Calculated properties

Compound	Symmetry	Method	Heat of formation [eV/atom]	experimental value
LaAl4Si3	C2/m	r2SCAN meta-GGA	-0.20	-
Cu2CdO2	I41/amd	r2SCAN+U+rVV10	-0.80	-
F7 Pt1 Ti1	I4/mmm	r2SCAN+rVV10	-2.40	-
Co3 Pd4 Sc3 Sn4 Zr1	R3m	r2SCAN meta-GGA	-0.63	-
Ag2InSbO6	Pnma	r2SCAN+rVV10	-1.06	-
Bi1 Ge1 Ta6	F4_132	r2SCAN meta-GGA	-0.02	-
AlTi3N5	I-4m2	r2SCAN meta-GGA	-1.50	-
V3As2O9	P4bm	r2SCAN+U	-2.06	-
Ga1 Ge1 Mn3 Ru3	P-6m2	r2SCAN meta-GGA	-0.12	-
Fe1 Ge1 Te3	Pmn2_1	r2SCAN+rVV10	-0.04	-
Mo1 Ti1	Pm-3m	r2SCAN meta-GGA	0.00	-
rutile HfO2	P4_2/mnm	r2SCAN meta-GGA	-3.76	HfO2 (monoclinic, P21/c): formation enthalpy = -1144.7 kJ/mol (298 K)